{"compound": "low-density amorphous InGaZnO₄ (4.75 g/cm³)", "system": "Zn atom (bonded to 4 O; 3.24 Å from the defect) at an O vacancy holding two H (charge 0; as two H on metals; the missing O was bonded to 2 In, 1 Ga and 1 Zn; nearest metals In at 2.0 Å, Ga at 2.3 Å, In at 2.5 Å, Zn at 2.5 Å and Zn at 3.4 Å)", "method": "HSE06 on r²SCAN geometries", "remark": "such values missed their lab check; a learned potential made the glass", "⁶⁷Zn NMR quadrupolar coupling parameter C_Q [MHz]": -19.4}